First-principles data

We ran r2SCANh on Sr5V4O15 (P-3m1) and found that its calculated E_gap is 2.46 eV.
We ran r2SCAN meta-GGA on Pb replacing In (Pb_{In}) in LaZnIn (No. 186) (1 in 8) and found that its N(E) within ~0.4 eV of EF is 0.394 states/eV per atom.